r2SCAN molecular dynamics run on (100)-oriented Si slab with a 2×1 reconstruction and every dimer atom singly terminated by F, one impact of a neutral 25 eV F atom, incident along the normal, on a line that passes 1.31 Å from Si 2.5 Å below the top and 0.63 Å from Si 3.9 Å below the top, slab at 0 K (remark: the slab is thin for this impact; one trajectory, not a mean) finished: end-of-run kinetic energy of the non-escaping atoms at t = 552 fs = 2.55 eV, net potential energy gained by the end of the 552 fs simulation = 9.37 eV, E_diss (damping into the surrounding solid, end of the 552 fs run) = 7.69 eV
r2SCAN molecular dynamics run on SiO2(101) (α-cristobalite) with a surface F density of 4.9 nm⁻², one impact of a neutral 50 eV Ar atom, incident along the normal, aimed at a point 0.1 Å from the highest Si atom, on a line that passes 0.72 Å from F 1.3 Å above the top and 0.10 Å from Si 0.1 Å below the top, slab at 0 K (remark: one trajectory, not a mean) finished: end-of-run kinetic energy of the non-escaping atoms at t = 227 fs = 14.25 eV, net potential energy gained by the end of the 227 fs simulation = 20.90 eV, E_diss (damping into the surrounding solid, end of the 227 fs run) = 11.61 eV
r2SCAN molecular dynamics run on Mo(110)-(2×1)-O, 0.5 ML O in threefold hollow sites, one impact of a neutral 35 eV Ar atom, incident along the normal, aimed at a point 0.1 Å from the highest Mo atom, on a line that passes 1.77 Å from O 1.1 Å above the top and 1.78 Å from O 1.1 Å above the top, slab at 0 K (remark: one trajectory, not a mean) finished: end-of-run kinetic energy of the non-escaping atoms at t = 399 fs = 5.91 eV, net potential energy gained by the end of the 399 fs simulation = 10.23 eV, E_diss (damping into the surrounding solid, end of the 399 fs run) = 8.28 eV
r2SCAN molecular dynamics run on β-Si3N4(0001) with 6.0 NH2 and 6.0 NH per nm², after 4.0 exchanges per nm² of NH2 for F, one impact of a neutral 50 eV Ar atom, incident along the normal, aimed at a point 0.1 Å from the highest Si atom, on a line that passes 0.54 Å from H 0.8 Å above the top and 0.95 Å from N at the top, slab at 0 K (remark: one trajectory, not a mean) finished: end-of-run kinetic energy of the non-escaping atoms at t = 364 fs = 6.95 eV, net potential energy gained by the end of the 364 fs simulation = 11.88 eV, E_diss (damping into the surrounding solid, end of the 364 fs run) = 26.18 eV